Simulation summary

With the study of adsorption in the RPA (on RPBE's orbitals and structures), we obtain for the (11-20) surface of ZrBeSi in P63/mmc an energy of CO on one atom less that at its best other site, in the RPA of 0.05 eV.

With r2SCAN meta-GGA, we obtain for TiVO3 in R3c, no. 161 a shear modulus of 87 GPa and a Young's modulus of 231 GPa.

Calculations on a (010)-oriented GeV3O9 surface in Cc, no. 9 with r2SCAN+U yield an adsorption energy of CO on a metal or metalloid ion of -0.93 eV.

Calculations on GeSe3 in P2_1/m, no. 11 with r2SCAN+rVV10 yield an energy of formation of 0.0 eV per atom.

Calculations on Tb3B2N4 in Immm, no. 71 with r2SCAN meta-GGA yield a bulk modulus of 176 GPa.

With r2SCAN meta-GGA, we obtain for the (100) surface of sarcopside Fe3(PO4)2 in P21/c a surface energy of 0.5 J/m².

With the study of adsorption in HSE06+D4 (starting from r2SCAN's structures), we obtain for a (10-10)-oriented LaAg2Al3 surface in P6/mmm, no. 191 an adsorption energy of COOH by HSE06+D4 of -2.12 eV, an adsorption energy of HCOO by HSE06+D4 of -3.31 eV and an adsorption energy of COOH less that of HCOO by HSE06+D4 of 1.189 eV.

With r2SCAN meta-GGA, we obtain for a (11-24)-oriented EuYIn surface in P6_3/mmc, no. 194 a work function of 3.1 eV.

Calculations on SrCa2Pt in Cmcm, no. 63 with r2SCAN+rVV10 yield a net moment of 0.0 μB per atom.

With DFT (PBEsol), we obtain for ScCo3Al2 in P-3m1 a net moment of 0.0 μB per atom.

With r2SCAN meta-GGA, we obtain for BaGe(AsO4)2 in C2/m, no. 12 a density of 4.82 g/cm³, an energy above competing phases of -2 meV/atom and a cohesive energy of 4.76 eV/atom.

Calculations on ScHf3S6 in C2/m, no. 12 with DFT (PBEsol) yield a computed band gap of 0.0 eV.